Computed values

In experiments on SrCu2GeSe4 (Ama2), the density is 5.279 g/cm³ (orthorhombic, single crystal, from X-ray cell).
Task: estimate the r2SCAN+rVV10 result for SrCu<sub>2</sub>GeSe<sub>4</sub> in No. 40.
Answer: calculated density 5.34 g/cm^3, energy relative to the most stable decomposition products 13 meV atom⁻¹ and E<sub>coh</sub> 3.94 eV per atom

Task: estimate the r2SCAN, with independent particles result for La<sub>3</sub>OsSi<sub>2</sub> in No. 62.
Answer: imaginary part of the film's refractive index at 193 nm 1.91, refractive index n of the film at 193 nm 1.37 and thickness for OD 3 at 193 nm 58 nm

Task: estimate the r²SCAN result for the Mg<sub>2</sub>GaPN<sub>4</sub> (120) surface in No. 31.
Answer: surface energy 1.61 J m⁻²

Q: What does r²SCAN give for YAgIn2 in I4/mmm?
A: The plasma energy ħω_p (r2SCAN) is 4.67 eV, the electrical resistivity of a square nanowire 8 nm wide at room temperature (r2SCAN) is 32.4 μΩ cm, the r2SCAN electron-phonon resistivity at 77 K in the Ziman approximation is 3.56 μΩ cm, the Drude mean free time of electrons at room temperature from the r2SCAN functional is 13.0 fs, the temperature coefficient of the phonon-limited resistivity at room temperature in r2SCAN is 0.345 % per K and the r2SCAN electrical resistivity anisotropy ratio (max/min) is 2.01.